## Nb$_{2}$RuSi$_{2}$ in P4/mbm, #127
PBEsol results
VRH shear modulus G: 125.4 GPa
E$_{VRH}$: 315.9 GPa
elastic stiffness coefficient c$_{11}$: 395.4 GPa
elastic stiffness coefficient c$_{12}$: 160.2 GPa
elastic stiffness coefficient c$_{13}$: 141.5 GPa
elastic stiffness coefficient c$_{33}$: 312.0 GPa

## GaAl3P3Sb in R3m
PBEsol results
VRH shear modulus G: 41.18 GPa
E$_{VRH}$: 104.5 GPa
elastic stiffness coefficient c$_{11}$: 137.0 GPa
elastic stiffness coefficient c$_{12}$: 47.54 GPa